Calculated properties

HfZrO4 (hafnium zirconium oxide) [Pc, monoclinic], Ta incorporated on the Hf sublattice paired with Y incorporated on the Hf sublattice, polar orthorhombic phase, Hf and Zr in alternate (001) planes, charge +1, spin 1/2, about C1 symmetry, nucleus: O with 2 Hf at 2.12 to 2.21 Å, 1 Zr at 2.28 Å and 1 O at 2.33 Å, with the most spin
functional: DD-PBE0 on HSE06 geometries
remark: a lower, rearranged state exists
isotropic part of the ¹⁷O hyperfine tensor: -49.6 MHz
uniaxial hyperfine constant b of the oxygen-17 nucleus (A∥ = a + 2b): -86.9 MHz
¹⁷O NQCC: -8.66 MHz
Voronoi atomic spin population ρ: 0.549 electrons

slab of Si0.5Ge0.5(100)-(2×1) with one H at each end of every surface dimer, recoil ejection of SiH from the surface, kick 50° from the outward normal at a random open azimuth to the group SiH as a whole, which has 3 Si-Ge bonds to the surface and whose Si lies 1.47 Å below the highest atom, 1.22 nm² cell at 0 K
functional: r2SCAN+rVV10 on r2SCAN geometries
remark: not checked against measurements
neutral SiH removal energy at frozen geometry: 6.67 eV